the reaction RhCl(PF3)2* → RhCl(PF3)* + PF3* on Rh(111) precovered with 6.4 Cl per nm², 1.57 nm² cell
functional: r²SCAN+rVV10//rev-vdW-DF2
remark: the same calculation in rev-vdW-DF2 missed its lab check on clean surfaces' barriers; the saddle has no imaginary mode on a rigid slab; the saddle is mainly another motion than the bond's breaking; the slab's lower magnetic state isn't used
activation barrier relative to the adsorbed reactant: 1.45 eV
ETS(covered) − ETS(clean), both relative to the gas phase: 2.98 eV

melt-quenched amorphous InGaZnO4 (quench rate 270 K/ps), O atom (neighbours Ga at 1.84 Å (which has 4 O), Zn at 1.94 Å (4 O), In at 2.06 Å (5 O); 2.64 Å from the defect) at an O vacancy holding one H (charge +1; as H on metal; the missing O was bonded to 1 In and 3 Zn; nearest metals Zn at 1.9 Å, Zn at 1.9 Å, Zn at 2.3 Å, In at 2.4 Å and Ga at 3.6 Å)
functional: LAK on r²SCAN geometries
remark: such values missed their lab check; a learned potential made the glass
¹⁷O quadrupolar coupling constant C_Q: 6.14 MHz
EFG asymmetry parameter η: 0.43